Crystal & Symmetry & Case & Method & Remark & Result & observed \\
\hline
Hf2S3Se & Pm & -0.75% biaxial strain in the (100) plane & HSE06+D3 & - & lattice constant a 6.136 Å; lattice constant b 3.618 Å; lattice constant c 6.262 Å; density 6.356 g/cm³; mean distance to the nearest neighbour 2.544 Å; shortest distance from Hf to its first shell of neighbours 2.520 Å & - \\
MgCd4Se5 & R3m, No. 160 & biaxially strained by +2.4% in the (0001) plane & HSE06 hybrid DFT & - & lattice constant a 4.423 Å; lattice constant c 51.82 Å; density 4.929 g/cm³; mean distance to the nearest neighbour 2.648 Å; shortest distance from Se to its first shell of neighbours 2.580 Å; longest distance from Se to its first shell of neighbours 2.687 Å & - \\
LaLu3N2Se2F2 & Cm & +0.5% biaxial strain in the (010) plane & r2SCAN meta-GGA & - & lattice constant a 13.32 Å; lattice constant b 3.796 Å; lattice constant c 9.600 Å; density 7.744 g/cm³; mean distance to the nearest neighbour 2.378 Å; shortest distance from N to its first shell of neighbours 2.169 Å & - \\
monoclinic As2Te3 & - & uniaxially strained by -3% along [001] & r2SCAN+D3(BJ) & - & lattice constant a 14.66 Å; lattice constant b 4.053 Å; lattice constant c 9.671 Å; density 6.181 g/cm³; mean distance to the nearest neighbour 2.710 Å; shortest distance from Te to its first shell of neighbours 2.641 Å & As2Te3 (C2/m): a = 14.4 Å (300 K, on the paper's own axes); unstrained As2Te3 (monoclinic, C2/m): density 6.25 g/cm³ \\
CsCdBiBr6 & P312, No. 149 & - & r2SCAN meta-GGA & - & lattice constant a 7.314 Å; lattice constant c 8.151 Å; density 4.105 g/cm³; mean distance to the nearest neighbour 2.897 Å & - \\
MoCo2 & Immm & +2% biaxial strain in the (001) plane & r2SCAN meta-GGA & - & lattice constant a 2.648 Å; lattice constant b 3.731 Å; lattice constant c 7.668 Å; density 9.373 g/cm³; mean distance to the nearest neighbour 2.521 Å; shortest distance from Co to its first shell of neighbours 2.521 Å & - \\
Mn2FePd & Pmm2 & at 4 GPa & r2SCAN meta-GGA & doubtful: the cells may be in different spin or electronic states, so their differences needn't come from the stated change & lattice constant a 2.741 Å; lattice constant b 4.452 Å; lattice constant c 4.631 Å; density 7.996 g/cm³; mean distance to the nearest neighbour 2.631 Å; mean distance from the Pd site to its 12 nearest neighbours 2.724 Å & - \\
Pd2Ag2Al & Fmmm, No. 69 & - & DFT (PBEsol) & - & lattice constant a 4.073 Å; lattice constant b 4.082 Å; lattice constant c 18.20 Å; density 10.00 g/cm³; mean distance to the nearest neighbour 2.677 Å; mean distance from Al to its 12 nearest neighbours 2.669 Å & - \\
stannite-type Ag2ZnSnS4 & - & biaxially strained by +0.5% in the (110) plane & HSE06 hybrid DFT & - & lattice constant a 5.518 Å; lattice constant c 12.28 Å; density 4.691 g/cm³; mean distance to the nearest neighbour 2.430 Å; shortest distance from Ag to its first shell of neighbours 2.570 Å; longest distance from Ag to its first shell of neighbours 2.574 Å & unstrained Ag2ZnSnS4 (pirquitasite, I-4): density 4.822 g/cm³ (X-ray density, natural mineral); unstrained Ag2ZnSnS4 (pirquitasite, stannite type, I-42m): a = 5.786, c = 10.829 Å \\
SiSe2 & C222 & - & rev-vdW-DF2 & - & lattice constant a 5.054 Å; lattice constant b 5.068 Å; lattice constant c 5.858 Å; density 4.117 g/cm³; mean distance to the nearest neighbour 2.323 Å & SiSe2 (Ibam): density 3.65 g/cm³ \\
Be2ZnSe3 & Cc & +3.6% biaxial strain in the (001) plane & r2SCAN meta-GGA & - & lattice constant a 6.751 Å; lattice constant b 11.73 Å; lattice constant c 6.439 Å; density 4.443 g/cm³; mean distance to the nearest neighbour 2.286 Å; shortest distance from Be to its first shell of neighbours 2.248 Å & - \\
CuGa3As2Te2 & P-4m2, No. 115 & biaxially strained by +1% in the (110) plane & r2SCAN meta-GGA & - & lattice constant a 4.120 Å; lattice constant c 11.88 Å; density 5.580 g/cm³; mean distance to the nearest neighbour 2.510 Å; shortest distance from Cu to its first shell of neighbours 2.550 Å; longest distance from Cu to its first shell of neighbours 2.550 Å & - \\
CaLaPS & R3m, No. 160 & - & HSE06 hybrid DFT & - & lattice constant a 4.203 Å; lattice constant c 20.27 Å; density 3.887 g/cm³; mean distance to the nearest neighbour 2.929 Å; mean distance from P to its 6 nearest neighbours 2.924 Å & - \\
As2S5 & Fdd2, No. 43 & - & DFT (PBEsol) & - & lattice constant a 10.55 Å; lattice constant b 22.46 Å; lattice constant c 6.436 Å; density 2.703 g/cm³; mean distance to the nearest neighbour 2.147 Å & - \\
Ga3AlN3P & R3m & - & r2SCAN meta-GGA & - & lattice constant a 6.665 Å; lattice constant c 8.229 Å; density 4.865 g/cm³; mean distance to the nearest neighbour 1.998 Å; shortest distance from Ga to its first shell of neighbours 2.017 Å; longest distance from Ga to its first shell of neighbours 2.205 Å & - \\
Cs2TiBr5I & I4mm, No. 107 & biaxially strained by -1% in the (110) plane & r2SCAN meta-GGA & - & lattice constant a 7.811 Å; lattice constant c 10.79 Å; density 4.240 g/cm³; mean distance to the nearest neighbour 2.843 Å; shortest distance from Cs to its first shell of neighbours 3.848 Å; longest distance from Cs to its first shell of neighbours 3.908 Å & - \\
MgBe2Se3 & Cc, No. 9 & - & r2SCAN meta-GGA & - & lattice constant a 6.624 Å; lattice constant b 11.59 Å; lattice constant c 6.564 Å; density 3.880 g/cm³; mean distance to the nearest neighbour 2.287 Å; β of the conventional cell 108.4 ° & - \\
Sr2MnSnO6 & I4/m, No. 87 & biaxially strained by -2.4% in the (001) plane & HSE06 hybrid DFT & - & lattice constant a 5.376 Å; lattice constant c 8.051 Å; density 6.350 g/cm³; mean distance to the nearest neighbour 2.027 Å; shortest distance from O to its first shell of neighbours 1.862 Å; longest distance from O to its first shell of neighbours 2.089 Å & - \\
α-PbO2-type GeO2 & - & biaxially strained by -1.5% in the (001) plane & r2SCAN meta-GGA & - & lattice constant a 4.246 Å; lattice constant b 5.246 Å; lattice constant c 4.821 Å; density 6.472 g/cm³; mean distance to the nearest neighbour 1.851 Å; shortest distance from O to its first shell of neighbours 1.851 Å & unstrained GeO2 (amorphous): density 3.604 g/cm³ \\
Ti2PtAgAl2 & P-6m2, No. 187 & - & DFT (PBEsol) & - & lattice constant a 4.425 Å; lattice constant c 5.484 Å; density 8.084 g/cm³; mean distance to the nearest neighbour 2.595 Å & - \\
YSc3GaN5 & R3m & - & r2SCAN meta-GGA & - & lattice constant a 3.217 Å; lattice constant c 38.84 Å; density 5.202 g/cm³; mean distance to the nearest neighbour 2.245 Å & - \\
PdNiGe & P4/nmm & +1.5% biaxial strain in the (110) plane & r2SCAN meta-GGA & - & lattice constant a 3.615 Å; lattice constant c 6.307 Å; density 9.584 g/cm³; mean distance to the nearest neighbour 2.412 Å; shortest distance from Pd to its first shell of neighbours 2.490 Å; longest distance from Pd to its first shell of neighbours 3.125 Å & unstrained PdNiGe (PbFCl type, P4/nmm): a = 3.595, c = 6.272 Å (X-ray diffraction), density 9.74 g/cm³ (X-ray density, X-ray diffraction) \\
LaPt2Au & C2/m, No. 12 & - & DFT (PBEsol) & - & lattice constant a 6.061 Å; lattice constant b 6.058 Å; lattice constant c 4.112 Å; density 15.97 g/cm³; mean distance to the nearest neighbour 2.947 Å; mean distance from Au to its 12 nearest neighbours 2.990 Å & - \\
Lu2InSn3O6 & C2/m, No. 12 & biaxially strained by -2% in the (010) plane & r2SCAN meta-GGA & - & lattice constant a 5.658 Å; lattice constant b 10.17 Å; lattice constant c 6.919 Å; density 7.951 g/cm³; mean distance to the nearest neighbour 2.202 Å; shortest distance from O to its first shell of neighbours 2.164 Å & - \\